Calculated properties

TiNbO4 in I41md (double counting: following, bands: r2scan, kelvin: 600, wavelength: 633) was studied in r2SCAN+DMFT at 600 K with no U on the anions, paramagnetic, at long wavelengths, where its n(ω→0) from DMFT equals 2.68. pyrochlore Lu2V2O7 in Fd-3m was studied in r2SCAN+DMFT at 600 K with no U on the anions, paramagnetic, at long wavelengths, where its n(ω→0) from DMFT equals 2.58. Within r2SCAN+DMFT at 600 K with no U on the anions, paramagnetic, at long wavelengths, orthorhombic MgV2O5 in Cmcm, orthorhombic (double counting: following, bands: r2scan, kelvin: 600, wavelength: 633) is found to have a n(ω→0) from DMFT of 2.06. rhombohedral Ni3GeO6 in R-3, rhombohedral (double counting: following, bands: r2scan, kelvin: 600, wavelength: 633) was studied in r2SCAN+DMFT at 600 K with no U on the anions, paramagnetic, at long wavelengths, where its n(ω→0) from DMFT equals 2.95.